When RbK2LaBr6 (R3) is calculated with B1WC, the theoretical smallest valence-to-conduction band gap at the same k-point is 5.970 eV.

When Li3CrMo2O6 (C2/m) is calculated with vdW-DF-C09 (remark: not the ground state; doubtful: it includes the strain energy of another functional's geometry), the E_form is -2.21 eV/atom.

We ran GGA-PBEsol on HfCa₆O₈ (Fm3̄m, no. 225) and found that its E_form is -3.16 eV/atom.

We ran GGA-PBEsol on Al₂InNP₂ (I4̄m2, no. 119) and found that its E_form is -0.48 eV/atom.